Y-Pd-Ag compound Y2Pd5Ag [I4/mmm, No. 139], neutral yttrium antisite on the palladium site (next to 8 Pd and 4 Y), supercell of 32 atoms | r2SCAN+SOC | density of states within about 0.4 eV of the Fermi level: 0.275 states/eV per atom
Pt6PdAl [P4/mmm], Co substituting for Pd, 1 in 4 | rVV10 | density of states within about 0.4 eV of the Fermi level: 0.960 states/eV per atom | spin polarisation near the Fermi level: -7.22 % | net spin moment of the cell: 2.708 μB | largest spin moment on one atom: 1.960 μB
iron silicide Fe2Si3 [P-3m1, No. 164], neutral silicon antisite on the iron site, supercell of 30 atoms | rev-vdW-DF2 | density of states within about 0.4 eV of the Fermi level: 0.426 states/eV per atom
L21 TiPd2Al | hybrid DFT (HSE06) | density of states within about 0.4 eV of the Fermi level: 0.569 states/eV per atom
Y-Pd-Ga compound YPd4Ga8 [I4/mmm, No. 139], tin replacing gallium (14-fold site), doped with 3.12% tin | optB88-vdW | density of states within about 0.4 eV of the Fermi level: 0.343 states/eV per atom
ordered Ga0.7Al0.3 [P-1, No. 2], lithium replacing gallium (site 4 of 4), substitution level 1/28 | hybrid DFT (HSE06) (remark: doubtful: the cells may differ in a second way, such as a distortion that only some of them made, so their differences needn't come from the stated change) | density of states within about 0.4 eV of the Fermi level: 0.314 states/eV per atom
titanium gallium nitride Ti3Ga2N [P4_132, No. 213] | r2SCAN+rVV10 | density of states within about 0.4 eV of the Fermi level: 0.681 states/eV per atom
CaPt2In7 [I4/mmm] | DFT (PBEsol) | density of states within about 0.4 eV of the Fermi level: 0.358 states/eV per atom
strontium copper phosphide SrCuP [P-6m2, No. 187], barium replacing strontium, substitution level 1/8 | vdW-DF2 | density of states within about 0.4 eV of the Fermi level: 0.198 states/eV per atom
Y-Zn-Ga compound Y4Zn3Ga [R-3m, No. 166], neutral yttrium monovacancy (next to 3 Ga and 5 Zn), supercell of 32 atoms | DFT (r2SCAN) | density of states within about 0.4 eV of the Fermi level: 0.726 states/eV per atom
Ag4GaSn [C2/m] | DFT (LDA) | density of states within about 0.4 eV of the Fermi level: 0.293 states/eV per atom
Sc-Ti-Al compound Sc12TiAl3 [P4/mmm, No. 123], neutral aluminum interstitial, supercell of 32 atoms | DFT (PBEsol) | density of states within about 0.4 eV of the Fermi level: 1.228 states/eV per atom
magnesium yttrium aluminum nitride MgY2AlN [P4/mmm, No. 123] | v2-sregTM | density of states within about 0.4 eV of the Fermi level: 0.221 states/eV per atom
Ti-Ga-Sn compound Ti5Ga2Sn [Fmmm, No. 69], neutral titanium monovacancy (site 1 of 3), supercell of 32 atoms | hybrid DFT (HSE06) | density of states within about 0.4 eV of the Fermi level: 0.738 states/eV per atom
rocksalt ScN [Fm-3m, No. 225], zirconium replacing scandium, substitution level 1/16 | DFT (PBEsol) | density of states within about 0.4 eV of the Fermi level: 0.071 states/eV per atom
Sr5Ge2Si [I4/mcm], Ga substituting for Si, 1 in 4 | DFT (r2SCAN) | density of states within about 0.4 eV of the Fermi level: 0.579 states/eV per atom
Ta-W-Mo compound TaW5Mo6 [Immm, No. 71] | hybrid DFT (HSE06) | density of states within about 0.4 eV of the Fermi level: 0.366 states/eV per atom
Ba7BiSb2O2 [I4/mmm, No. 139], neutral hydrogen interstitial, supercell of 24 atoms | DFT (r2SCAN) | density of states within about 0.4 eV of the Fermi level: 0.315 states/eV per atom
La2Ir4AlSn3 [P-4m2], neutral La vacancy, 30-atom cell | DFT (r2SCAN) | density of states within about 0.4 eV of the Fermi level: 0.569 states/eV per atom
LaNi6Si4 [P-6m2] | DFT (r2SCAN) | density of states within about 0.4 eV of the Fermi level: 0.547 states/eV per atom
L12 Ni3Sn [Pm-3m], Zr substituting for Sn, 1 in 8 | SCAN+rVV10 | density of states within about 0.4 eV of the Fermi level: 0.749 states/eV per atom
La8Bi3Te4Se [R-3m, No. 166], neutral lanthanum monovacancy (next to 3 Bi and 3 Te), supercell of 32 atoms | OFR2 | density of states within about 0.4 eV of the Fermi level: 0.504 states/eV per atom
CaSi3 [I4/mmm], As substituting for Si (site 2 of 2), 1 in 48 | r2SCAN+D3(BJ)-ATM | density of states within about 0.4 eV of the Fermi level: 0.309 states/eV per atom
Ca2Rh3Zn [R-3m] | vdW-DF3-opt2 | density of states within about 0.4 eV of the Fermi level: 0.878 states/eV per atom
Mg-Ta-Pd compound Mg3TaPd4 [P4/mmm, No. 123], niobium replacing tantalum, substitution level 1/4 | DFT (r2SCAN) | density of states within about 0.4 eV of the Fermi level: 0.404 states/eV per atom
TiPo [P63/mmc], (11-20) surface, 7.4 Å film | TM | density of states within about 0.4 eV of the Fermi level: 1.035 states/eV per atom
Mg2Pd8Zn [P4/mmm], Li substituting for Pd (site 1 of 3), 1 in 32 | DFT (PBEsol) | density of states within about 0.4 eV of the Fermi level: 0.670 states/eV per atom
titanium vanadium oxide TiVO3 [P1, No. 1], platinum replacing titanium (site 3 of 4), substitution level 1/8 | WC (remark: not the ground state) | density of states within about 0.4 eV of the Fermi level: 0.530 states/eV per atom | spin polarisation near the Fermi level: 43.63 % | net spin moment of the cell: 17.11 μB | largest spin moment on one atom: 2.067 μB
Hf3ZrC3N [Cm, No. 8] | hybrid DFT (HSE06) | density of states within about 0.4 eV of the Fermi level: 0.130 states/eV per atom
magnesium gold bismuth telluride MgAuBiTe3 [P2_1/m, No. 11], cadmium replacing magnesium, substitution level 1/4 | DFT (PBEsol) | density of states within about 0.4 eV of the Fermi level: 0.223 states/eV per atom
Zr-Ti-Au compound Zr2TiAu [P4/mmm, No. 123], neutral zirconium monovacancy, supercell of 32 atoms | SG4 | density of states within about 0.4 eV of the Fermi level: 0.902 states/eV per atom
La2InGa [P4/mmm], Sn substituting for Ga, 1 in 8 | r2SCAN+SOC | density of states within about 0.4 eV of the Fermi level: 0.594 states/eV per atom